Computed values

According to DFT (LDA), Vac_{Al}× (site 3 of 4) in Al₄AsIn₂P₅ (P3m1, trigonal) (48-atom cell) (remark: doubtful: the moment doesn't fit the electron count, so bands are partly filled on this k-mesh) has a net spin moment of the cell of 1.199 μB and a largest spin moment on one atom of 0.263 μB. At the hybrid DFT (HSE06) level, Zn_{Mg} (4-fold site) in intermetallic Ba₂Mg₃In₄Al (C222, orthorhombic) (1 in 9) shows a density of states within about 0.4 eV of the Fermi level of 0.376 states/eV per atom. At the r²SCAN+rVV10 level, a N₂OTaY(100) slab (Pnma, orthorhombic) (11.4 Å film) shows an ionization potential of 5.7 eV. According to r²SCAN+SOC, AsGa₃InN₃ (Cm, monoclinic) has a density of states within about 0.4 eV of the Fermi level of 0.053 states/eV per atom. According to PET-OMat-S (machine-learned potential), an intermetallic SrPdNiGa₅(100) slab (Imm2, orthorhombic) (10.0 Å film) has a surface energy of 0.8 J/m2. At the DFT-PBEsol level, Vac_{In}× (site 3 of 3) in indium gallium aluminum phosphide In₄GaAl₃P₈ (Cm, monoclinic) (32-atom cell) (remark: doubtful: the moment doesn't fit the electron count, so bands are partly filled on this k-mesh) shows a net spin moment of the cell of 0.549 μB and a largest spin moment on one atom of 0.053 μB. At the hybrid DFT (HSE06) level, an intermetallic SrAgBi(110) slab (F4̄3m, cubic) (10.0 Å film) (remark: doubtful: it includes the strain energy of another functional's geometry) shows a surface energy of 0.5 J/m2. At the DFT-PBEsol level, an intermetallic Ag₄Al₅(100) slab (P1̄, triclinic) (8.1 Å film) (remark: doubtful) shows a density of states within about 0.2 eV of the Fermi level of 0.440 states/eV per atom. At the HSEsol level, the (112̄0) surface of strontium titanium antimonide SrTiSb₂ (R3̄m, rhombohedral) (8.2 Å film) (remark: doubtful: this k-mesh is coarse for a metal) shows an ionization potential of 3.9 eV. At the DFT (r2SCAN) level, Co5Al5Ga (Imm2) shows a formation energy of -0.5 eV/atom. At the optB88-vdW level, a (101) slab of intermetallic MgTi₂Ir₂ (about 11 Å thick (on the ordered crystal's own axes), with Rh for the outermost Ir) shows a work function of 3.9 eV. At the BEEF-vdW level, the zinc cadmium arsenide ZnCdAs₈ (P1̄, triclinic) (remark: doubtful: the cell and its end members may not have kept one structure) shows an energy of mixing from CdAs4 and ZnAs4 in the P21/c structure of 3.425 meV/atom.